Crystal, Symmetry, System, Theory, Remark, Result
a free-standing (100) film of 6 cation layers cut from β (C2/m) Ga2O3, -, "indexed on a 12.2 × 3.0 × 5.8 Å cell, 2×1 cell, with 1 H2O taken up on each face per 35 Å² cell", r2SCAN+rVV10, not checked against measurements, "mean cation Bader charge in cation layer 1 (counted from the surface, mean of both faces) 1.93 e; mean cation Bader charge in cation layer 2 (counted from the surface, mean of both faces) 1.96 e; mean cation Bader charge in cation layer 3 (counted from the surface, mean of both faces) 1.96 e"
clean Si(100)-p(2×2) with buckled dimers, -, "surface Si atom (bonded to H and 3 Si; 0.3 Å below the adsorbate-free surface's top heavy atom) beside reacted CF3COOH (split into C2F3O2 (on Si) and H (on Si)), adsorption density 0.85 nm⁻²", r2SCAN on r2SCAN+rVV10 geometries, other products may be lower, "Bader charge of Si (ground state) 0.81 e; Bader charge of Si (with the core hole, counting its charge) -0.75 e"
"boron-doped zinc blende AlN, 20.8 at.% on the cation sublattice", -, "zero external stress, random alloy modelled by one Al38B10N48 SQS", DFT (PBEsol), not checked against measurements, energy relative to the wurtzite phase 49.2 meV per formula unit
non-crystalline SiO2 with 4.1 surface OH groups per square nanometer, -, "reaction O-[C5H13O2Si]* + Hf(MeCp)2Me(OMe) → O-Hf(MeCp)2(OMe)* + [C5H13O2Si]Me (Hf(MeCp)2Me(OMe) = methoxo(methyl)bis(methylcyclopentadienyl)hafnium) at a full inhibitor layer of trimethoxy(propyl)silane (bound by Si(nPr)(OMe)3 + H* → SiC5H13O2* + CH4O; 2.8 per nm²), less one molecule per cell,, in-plane cell area 1.45 nm², pressure of the gas 10 Pa", transition-state theory on HSE06-D3(BJ)//r2SCAN+rVV10, not checked against measurements; a spectator ligand has slipped on or left its metal; an unconfirmed saddle; one patch of a glass that a learned potential made; the separated products may be too high; the slab has a lower form; with estimated vibrations, "log10 of the net rate per site in s⁻¹, ignoring competing reactions (150 °C) -23.9; log10 of the net rate per site in s⁻¹, ignoring competing reactions (250 °C) -19.9; log10 of the net rate per site in s⁻¹, ignoring competing reactions (350 °C) -17.2"
antipolar Pbca HfO2 (201) slab in vacuum (12 cation layers), -, "orientation given in the axes of a 10.0 × 5.2 × 5.0 Å cell, both faces clean", LDA on r2SCAN+rVV10 geometries, not checked against measurements, surface energy (mean of both faces) 1.85 J/m2; energy relative to the bulk monoclinic (P21/c) phase 385.1 meV per cation; energy of the crystal that it was cut from relative to the bulk monoclinic (P21/c) phase 28.9 meV per cation; magnitude of the difference between its faces' vacuum levels 0.00 eV
zinc-blende indium phosphide, -, "Au_In center, net charge -2 e", DFT (PBEsol), -, on-site force constant of Au (in any direction) 5.1 eV/Å²
amorphous InGaZnO4 (a-InGaZnO4), -, "16 O atoms (those within 4 Å of the defect) at an O vacancy holding one H (charge -1; as H on metal; the missing O was bonded to 1 In, 1 Ga and 1 Zn; nearest metals In at 1.6 Å, Ga at 1.7 Å, Zn at 2.5 Å, Zn at 2.7 Å and Ga at 3.7 Å)", r2SCAN meta-GGA, "not checked against measurements; a learned potential made the glass; metals trap two of the electrons, and in HSE06 such forms are almost never as stable as charge +1; without the cell's charged background, about 0.2 eV higher per unit of positive charge", mean initial-state O 1s binding-energy shift (relative to the same atoms without the defect) -0.18 eV
NiAs-type IrSn, No. 194, -, RPBE, not checked against measurements, "product ρλ of resistivity and mean free path (constant mean free path, along a) 10.3 ×10⁻¹⁶ Ω m²; product ρλ of resistivity and mean free path (constant mean free path, along c) 14.7 ×10⁻¹⁶ Ω m²; product ρλ of resistivity and mean free path (constant mean free path, averaged over directions) 11.4 ×10⁻¹⁶ Ω m²"
wurtzite-type AlN with boron substituted on 12.5% and yttrium on 12.5% of the cation sites, -, "zero external stress, random alloy modelled by one Al36B6Y6N48 SQS", r2SCAN meta-GGA, -, static permittivity perpendicular to c (at fixed strain) 9.90; static permittivity along c (at fixed strain) 11.22
AlN(0001) surface with spectator H adatoms away from the reaction site, -, "reaction Ga(CH3)3(g) + NH2* → NH(Ga(CH3)2)* + CH4(g) (exchange with a surface group; the two bonds swap partners) at a surface Al atom, H-covered to 0.75 monolayer, next to an H-covered Al, 1.00 nm² periodic surface cell", transition-state theory on r2SCAN+rVV10, not checked against measurements; a lower path may exist; the surface rearranged as it relaxed, "log10 of the rate of crossing the barrier in s⁻¹ (from the gas at 1 Torr, per free site, 1100 °C) -2.8; log10 of the rate of crossing the barrier in s⁻¹ (from the gas at 1 Torr, per free site, 1350 °C) -2.2; log10 of the rate of crossing the barrier in s⁻¹ (from the gas at 1 Torr, per free site, 1600 °C) -1.8; log10 of the rate constant of crossing the barrier in s⁻¹ (from the adsorbed state, 1100 °C) 7.3; log10 of the rate constant of crossing the barrier in s⁻¹ (from the adsorbed state, 1350 °C) 8.1; log10 of the rate constant of crossing the barrier in s⁻¹ (from the adsorbed state, 1600 °C) 8.7"
gaseous CClI2⁺, -, cation of: chlorodiiodomethyl radical, ωB97M-V//ωB97X-D3(BJ), -, ground-state spin multiplicity 1
α-alumina, No. 167, "nearest-neighbor Ge_Al–H_i pair, q = -2, point group C3", PBEsol at r2SCAN's lattice, -, bond length H-Ge (at the defect) 1.557 Å
CHCHCCO adsorbed on the Cu(111) surface, -, -, rev-vdW-DF2, -, net Bader charge on the adsorbate -0.72 e; work function change on adsorption (one adsorbate per 0.9 nm²) -0.26 eV; highest harmonic wavenumber of the adsorbate 2986 cm-1
Nb (niobium), No. 229, -, PBEsol on rescaled r2SCAN geometries, not checked against measurements, bulk ballistic conductance per area at 300 K (along [10-1]) 1.91 ×10¹⁵ S/m²
a free-standing (100) film of 8 cation layers cut from rutile (P42/mnm) GeO2, -, bare, one-shot HSE06 on r2SCAN+rVV10 orbitals and geometries, not checked against measurements; the k-mesh can miss a band edge, "electron affinity (from the bulk band edge, mean of both faces) 5.86 eV"
one Mo atom adsorbed on two Pt monolayers grown pseudomorphically on Ru(0001), -, -, transition-state theory on r2SCAN+rVV10, "not checked against measurements; the adatom is metastable, as it's lower once it enters or rearranges the surface; functionals disagree on its spin; the added element's arrangement is assumed; only a scale, as the barrier is under 3 kT", rate per path of hopping in the easiest direction (400 °C) 1.6e+11 s⁻¹
gas-phase dissociative ionization e⁻ + tBuI → tBu⁺ + I + 2 e⁻, -, parent molecule: tert-butyl iodide, ωB97M-V//ωB97X-D3(BJ), -, thermochemical threshold energy at 0 K 8.83 eV
BCl2 on B-precovered Mo(321) (23.4 B/nm²), -, 1.11 nm² surface supercell, rev-vdW-DF2, the layer has a lower arrangement that the search missed, shortest bond from adsorbate B to surface B 1.74 Å; shortest bond from adsorbate Cl to surface Mo 2.90 Å; longest Cl-B bond length within the adsorbate 1.86 Å
H2O adsorbed on a bare TiN(100) slab, -, 0.86 intact molecules per nm², r2SCAN+rVV10, -, shortest bond from adsorbate O to surface Ti 2.29 Å; largest change in O-H bond length on adsorption 0.008 Å
"bare NiSi(010), in the setting Pnma, whose b is the shortest axis", -, "surface Ni atom (bonded to H and 4 Si, and to Al of the adsorbate; 0.1 Å above the adsorbate-free surface's top heavy atom) beside reacted AlH3(NMe3) (split into C3H11AlN (on Ni and Si) and H (on Si)), coverage 0.89 per nm²", r2SCAN+rVV10, "the thin slab distorts; the surface is metastable, as it has a lower form; other products may be lower", bond length Ni-H 1.56 Å; shortest bond length Ni-Si 2.26 Å; longest bond length Ni-Si 2.39 Å; bond length Ni-Al (to the adsorbate) 2.35 Å
an O vacancy with added 2 H near the interface of amorphous Al2O3 on amorphous InGaZn4O7, -, 0.2 Å into the amorphous InGaZn4O7 from interface 2, TASK, one site in one model; the passivant doesn't stay bonded at the defect; includes a wider rearrangement of the stack; the same calculation in HSE06 missed its lab check, transition level above valence band of amorphous InGaZn4O7 (+4/+2) 1.17 eV
the reaction C2H5* + O* → CH3CH* + OH* on Rh(211), -, -, rev-vdW-DF2, -, C-H distance in the transition state (breaking bond) 1.33 Å; H-O distance in the transition state (forming bond) 1.27 Å; magnitude of the transition state's imaginary frequency (rigid slab) 1381 cm-1; net Bader charge on the adsorbate in the transition state -0.72 e; zero-point correction to the forward barrier -0.17 eV
D022-TiGa3, -, -, RPBE + Boltzmann transport, the same calculation in r2SCAN missed its lab check, "electron mean free path at 295 K, as ρλ over the phonon-limited resistivity (along a) 10.8 nm; electron mean free path at 295 K, as ρλ over the phonon-limited resistivity (along c) 10.6 nm; current-weighted electron mean free path at 295 K (along a) 11.5 nm; current-weighted electron mean free path at 295 K (along c) 11.0 nm"
YNiSn, Pnma, "r2SCAN structure, axes b < a < c", r2SCAN + SOC, -, ballistic conductance per area (across the (111) plane) 0.470 ×10¹⁵ S/m²